## SrCaYAgSe$_{4}$ in P2/m, +0.8% biaxial strain in the (001) plane
hybrid DFT (HSE06) results
computed band gap E$_{g}$: 1.9 eV

## Rb$_{4}$H$_{2}$O$_{2}$BrCl in Pm
hybrid DFT (HSE06) results
computed band gap E$_{g}$: 5.0 eV

## Hg$_{3}$ZnTe$_{4}$ in Pm
Stillinger-Weber (force field) results
K$_{0}$: 45 GPa

## Zr$_{4}$NiGe in I422
MACE-MPA-0 (machine-learned potential) results
remark: without LO-TO splitting
highest Γ-point phonon frequency: 195 cm-1

## MgAg$_{2}$SiSe$_{4}$ in I$\bar{4}$2m
N12-SX results
min. optical phonon freq. at Γ (imag. as negative): 43.23 cm-1

## Fe$_{4}$Al$_{3}$ in I4/mmm
DFT (PBEsol) results
near-Fermi-level density of states (DOS, window half-width ≈ 0.2 eV): 0.681 states/eV per atom
spin polarization ratio near the Fermi energy: -20.27 %
polycrystalline shear modulus in the Voigt-Reuss-Hill approximation: 68.91 GPa
modulus of elasticity (Hill average): 176.3 GPa
elastic stiffness coefficient c$_{11}$: 168.1 GPa
elastic stiffness coefficient c$_{12}$: 95.87 GPa

## SrRhIrGe2 in I-4m2
hybrid DFT (HSE06) results
computed band gap E$_{g}$: 0.0 eV

## CsLi$_{2}$As in Pmmn
DFT (PBEsol) results
remark: doubtful
static dielectric constant κ: 13